First-principles data

crystal & space group & system & method & result \\
\hline
magnesium methanide & Fm-3m & +2.25% equibiaxial strain in (110), other strain components zero & PBEsol & lowest zone-center optical phonon frequency (negative if imaginary) 345.9 cm^-1 \\
In2SnSi3O11 & P1 & - & HSE06+D3(BJ) & computed bandgap 4.05 eV \\
Rb4Na2AsP & P-6m2 & - & M08-HX & computed bandgap 2.21 eV \\
LaYRu4 & F-43m & - & PBEsol & average volume per atom 17.8 Å³ per atom \\
ScGaAl2N4 & P3m1 & uniaxially strained by +1% along [0001], zero transverse strain & r2SCAN & strain energy 1.163 meV per atom; uniaxial normal stress (compression negative) 3.204 GPa \\
Bi2O2Te & I4/mmm & - & LDA & electronic DOS in a window of about ±0.2 eV centered on the Fermi energy 0.069 states/eV per atom \\
ZrHf2TaN4 & P2/m & - & SevenNet-0 (machine-learned potential) & lowest zone-center optical phonon frequency (negative if imaginary) -134.0 cm^-1 \\
LaPbO2Br & I4mm & - & r2SCAN & direction-averaged optical dielectric constant 4.514; zero-frequency electronic refractive index (directional average) 2.125; birefringence Δn (ne − no) -0.105 \\